First-principles data

We ran r²SCAN on CaAlB3O7 (Cmme) and found that its crystal density is 3.45 g/cm3, its E_hull (compound itself excluded from the hull) is -5 meV per atom and its cohesive energy Ec is 6.63 eV/atom. In experiments on it, the density is 3.44 g/cm³ (johachidolite).
When sodium lutetium tungstate (NaLuW2O8) (I-4m2) is calculated with r²SCAN, the crystal density is 6.78 g/cm3, the E_hull (compound itself excluded from the hull) is 67 meV per atom and the cohesive energy Ec is 6.33 eV/atom.
When NiBe3 (P63/mmc) (no spin) is calculated with r²SCAN, the crystal density is 4.26 g/cm3, the cohesive energy Ec is 4.29 eV/atom and the D(EF) is 0.29 per eV per atom.
When Lu3GeO5N (Cmc21) is calculated with GGA-PBE, the crystal density is 8.84 g/cm3, the E_hull (compound itself excluded from the hull) is 82 meV per atom and the cohesive energy Ec is 6.41 eV/atom.